First-principles data

When an adlayer of cod on Al/Ir-terminated IrAl(110) (1.02 nm² cell, cod: 1,5-cyclooctadiene) is calculated with optB88-vdW//rev-vdW-DF2 (remark: not checked against measurements), the mean adsorption energy per adsorbate (negative if bound) (1.0 per nm²) is -1.66 eV, the mean adsorption energy per adsorbate (negative if bound) (2.0 per nm²) is -1.50 eV and the mean adsorption energy per adsorbate (negative if bound) (2.9 per nm²) is -1.37 eV.

We ran r²SCAN+rVV10 on H$_{2}$O on unterminated Ge(111)-(2×2) adatom/rest-atom surface (coverage 0.60 per nm², intact) (remark: this method missed its lab check) and found that its adsorption energy (negative if bound) is -0.28 eV.

When an ordered monolayer of the thiol C6H6S (R-SH → RS* + ½ H2, R = phenyl) on clean TiN(100) surface (3.74 molecules per nm², 1 per cell) is calculated with rev-vdW-DF2 (remark: not checked against measurements), the reaction energy per molecule (from the uncoated surface and the gas, negative if favourable) is -1.57 eV, the reaction energy per area (from the uncoated surface and the gas, negative if favourable) is -5.9 eV/nm² and the work function of the uncoated surface is 3.20 eV.

We ran transition-state theory on optB88-vdW//r²SCAN+rVV10 on bis(tert-butylimido)bis(dimethylamido)molybdenum adsorbed on a full inhibitor layer of aniline (bound by aniline → C6H6N* + ½ H2; 2.0 per nm²) on bare W(110) (1.48 nm² cell) (remark: not checked against measurements; with estimated vibrations) and found that its Arrhenius activation energy of molecular desorption (250 °C) is 1.16 eV, its log10 of the rate constant of molecular desorption in s⁻¹ (150 °C) is 5.8, its log10 of the rate constant of molecular desorption in s⁻¹ (250 °C) is 8.5 and its log10 of the rate constant of molecular desorption in s⁻¹ (350 °C) is 10.3.

When palladosilicide (palladium silicide) (r2SCAN structure) is calculated with r²SCAN with spin–orbit coupling + Boltzmann transport with a constant mean free path (remark: the same calculation in r2SCAN missed its lab check; the mean Hall coefficient's sign depends on the scattering that is assumed), the ordinary weak-field Hall coefficient at 295 K (negative if electron-like) (field along a) is 5.89 ×10⁻¹⁰ m³/C, the ordinary weak-field Hall coefficient at 295 K (negative if electron-like) (field along c) is -5.28 ×10⁻¹⁰ m³/C and the ordinary weak-field Hall coefficient at 295 K (negative if electron-like) (averaged over directions) is 2.17 ×10⁻¹⁰ m³/C.

We ran rev-vdW-DF2//r²SCAN+rVV10 on the reaction Zr* + 4 F* + 3 CF3COOH(g) → Zr vacancy + ZrF(CF3COO)3(g) + 3 HF(g) at a top Zr atom (originally bonded to 6 F) on β-ZrF$_{4}$(100) slab (1.54 nm² cell) (remark: r2SCAN+rVV10 missed its lab check on which materials etch) and found that its overall reaction energy per atom removed is 3.31 eV.

When wurtzite-type GaN with zinc substituted on 25% and hafnium on 25% of the cation sites (stress-free, one quasi-random Ga24Zn12Hf12N48 cell) is calculated with r²SCAN+rVV10 (remark: the same calculation in HSE06 missed its lab check), the calculated band gap (counting any defect levels) is 1.7 eV.

We ran rev-vdW-DF2 on the TS for inward diffusion of F at Si-terminated CoSi$_{2}$(111) (the most weakly bound atom of an adsorbed layer of 10.1 F atoms/nm² (5 per cell), with the others left on the surface, between its most stable site up to 2.58 Å deep and that 2.58 to 5.16 Å deep) and found that its height of F above the clean surface's top atoms is -2.71 Å, its distance from F to the nearest Si is 1.70 Å, its distance from F to the nearest Co is 2.04 Å, its distance from F to the nearest other F of the layer is 4.62 Å and its Bader charge of F is -0.92 e.

When Co/Si-terminated CoSi(100) with adsorbed SiClI$_{3}$ is calculated with rev-vdW-DF2 (remark: this method missed its lab check; an adsorbate has partly split), the adsorption energy (negative if bound) is -2.91 eV and the formation energy (against HCl(g), SiH4(g), HI(g) and H2(g)) is -5.67 eV.

When rs-MgO (16-f.u. supercell, 4 Mg replaced with Be) (one quasi-random cell, (001) film at -1% biaxial strain, space group P1, pseudocubic axes a ≤ b) is calculated with LDA (remark: the same calculation in r2SCAN+rVV10 missed its lab check; r2SCAN+rVV10 missed a lab check of how strain shifts anatase's soft mode), the soft-mode frequency along a is 395 cm-1, the soft-mode frequency along b is 395 cm-1, the soft-mode frequency along c is 404 cm-1, the soft-mode share of the ionic permittivity along a is 0.12, the soft-mode share of the ionic permittivity along b is 0.08 and the soft-mode share of the ionic permittivity along c is 0.11.

We ran r²SCAN+rVV10 + harmonic transition-state theory on rescaled r²SCAN geometries and vibrations on $\mathrm{H_{i}}$ diffusion in iridium dioxide (P4$_{2}$/mnm) (no tunneling, in the slowest direction, within the (001) plane) (remark: not checked against measurements) and found that its log10 of the diffusivity in m²/s (100 °C) is -29.5, its log10 of the diffusivity in m²/s (400 °C) is -19.0, its log10 of the diffusivity in m²/s (800 °C) is -14.2, its activation energy of diffusion (Arrhenius slope at 400 °C) is 1.75 eV and its log10 of the diffusion prefactor D0 in m²/s (400 °C) is -6.0.

When GaEt3 adsorbed on bare monoclinic HfO2(-111) (coverage 0.76 per nm², intact) is calculated with r²SCAN+rVV10, the shortest bond from adsorbate C to surface Hf is 2.78 Å, the shortest bond from adsorbate H to surface Hf is 2.35 Å, the shortest bond from adsorbate Ga to surface O is 1.94 Å and the largest change in Ga-C bond length on adsorption is 0.105 Å.

We ran transition-state theory on r²SCAN+rVV10 on the reaction Si-H* + BCl3 → Si-Cl* + BHCl2 on (2×1)-reconstructed Si$_{0.5}$Ge$_{0.5}$(100) with each dimer atom capped by one H (1.22 nm² cell, gas at 10 Pa) (remark: this method missed its lab check on sticking probabilities; one random arrangement of the alloy; with estimated vibrations) and found that its log10 of the prefactor of the reaction from the adsorbed state in s⁻¹ (250 °C) is 11.6 and its log10 of the rate constant of the reaction from the adsorbed state in s⁻¹ (250 °C) is 5.8.

When GaAs (F-43m) with Se replacing 3.7% of the As atoms (8.1×10²⁰ cm⁻³) (periodic array of neutral dopants, at the undoped r2SCAN lattice, no spin-orbit coupling) is calculated with HSE06 on r²SCAN geometries (remark: not checked against measurements), the energy of the conduction valley at L relative to the band edge (undoped host) is 0.405 eV and the change on doping in the energy of the conduction valley at L relative to the band edge is 0.075 eV.

When the aqueous equilibrium [TaF5(H2O)2] + F⁻ ⇌ [TaF6]⁻ + 2 H2O is calculated with ωB97M-V/SMD//B3LYP-D4 with 12 explicit outer waters plus a DLPNO-CCSD(T) correction found without them (remark: the same calculation in ωB97M-V/SMD missed its lab check; the method's mean absolute error on like measurements is 2.3 log units), the log10 of the binding constant at 25 °C is 7.7.

When the short-circuited Ru(0001)/Pca2_1-Hf$_{0.5}$Zr$_{0.5}$O$_{2}$(111)/Ru(0001) heterostructure (6 cation planes thick, ordered alloy, hcp Ru strained to fit the film, abrupt single-domain model, polarization counted from cubic fluorite, with La in place of all the outermost cations and 1/2 O removed for each outermost cation at its top interface, at the bottom electrode) is calculated with r²SCAN+rVV10 (remark: this method missed its lab check; includes any change in the interface's bonding), the change in the electron barrier on polarization switching (pointing away from the electrode minus toward it) is -0.22 eV, the change in the electron barrier on polarization switching (pointing away from the electrode minus toward it, scaled to a thick film) is -0.22 eV and the effective screening length is -0.030 Å.